DFT results

Q: What does DFT-PBEsol give for the Ag_{Ta} defect in MoTaN (#129) (sublattice concentration 1/8)?
A: The density of states within about 0.4 eV of the Fermi energy is 0.337 states/eV per atom.

Task: estimate the r²SCAN+SOC result for the V_{Pd}× defect (site 1 of 2) in AuPd₄Sc₅ (#123) (40-site supercell, all Δμ = 0 relative to the elemental phases) (remark: doubtful: it includes the strain energy of another functional's geometry).
Answer: formation energy E_f 2.2 eV

Q: What does SOGGA11 give for Al₃Tl₆Ag₂MgCa₃ (#22) (remark: doubtful: it includes the strain energy of another functional's geometry)?
A: The enthalpy of formation is -0.2 eV per atom.

Task: estimate the r²SCAN+D3(BJ) result for the V_{Pt}× defect (site 2 of 5) in ordered PtSe₁.₄Te₀.₆ (#156) (45-site supercell, all Δμ = 0 relative to the elemental phases) (remark: doubtful).
Answer: formation energy E_f 2.4 eV